Fm-3m ThO2(111) on P21/c La2Si2O7(001) / r2SCAN+rVV10 / work of separation (WoS): 0.900 J m⁻² / minimum interfacial distance: 2.31 Å / interface dipole Δ: -0.536 eV
cubic Si(111) on top of SiO2(101) (I-42d) / r2SCAN+rVV10 with HSE06 band edges / E_v(film) - E_v(substrate): 4.22 eV / E_c(film) - E_c(substrate): -2.49 eV; vs experimental value: the interface of SiO2 with Si: valence band offset = 4.5 eV (Si's edge is the higher, thermally grown amorphous SiO2 on crystalline Si), conduction band offset = 3.25 eV (SiO2's edge is the higher, thermally grown amorphous SiO2 on Si)
alpha-silicon nitride / r²SCAN / compression modulus: 240 GPa; vs experimental value: bulk modulus = 248 GPa (α, polycrystal)
orthorhombic PbO(100) on hexagonal BaNiO3(10-10) / r2SCAN+rVV10 / work of separation (WoS): 0.424 J m⁻² / minimum interfacial distance: 2.86 Å / interface dipole Δ: 0.722 eV
cubic BaF2(111) on top of tetragonal ZrO2(101) / r2SCAN+rVV10 with HSE06 band edges / E_v(film) - E_v(substrate): -2.27 eV / E_c(film) - E_c(substrate): 0.868 eV
Ba3Cd2As2F4 in I4/mmm, No. 139 / r2SCAN+rVV10 / cell volume per atom: 22.0 A^3/atom
Fm-3m ZrN(100) on P-62m Pd2Si(0001) / r2SCAN+rVV10 / work of separation (WoS): 2.22 J m⁻² / minimum interfacial distance: 1.95 Å / Φ(film) − Φ(substrate): -2.43 eV
ZnGa2GeP4 in I-42m, No. 121 / r²SCAN / E_f: -0.40 eV atom⁻¹
rhombohedral HgIn(10-14)/wurtz-stannite Cu2CdSiS4(010) stack / r2SCAN+rVV10 with HSE06 band edges (remark: this method failed a lab check: a barrier's change between two metals on one substrate) / n-type barrier height: 0.720 eV / p-type barrier height: 1.64 eV
β-TeO3(0001) on top of hexagonal WS2(0001) / r2SCAN+rVV10 with HSE06 band edges / E_v(film) - E_v(substrate): -3.05 eV / E_c(film) - E_c(substrate): -1.40 eV
tetragonal zirconia-structured HfO2(101) covered by W(110) / r2SCAN+rVV10 / separation between the metal and substrate slabs: 1.63 Å
trigonal Ti2O(0001)/zinc-blende AlSb(111)B stack / r2SCAN+rVV10 with HSE06 band edges (remark: this method failed a lab check: a barrier's change between two metals on one substrate) / n-type barrier height: 1.30 eV / p-type barrier height: 0.253 eV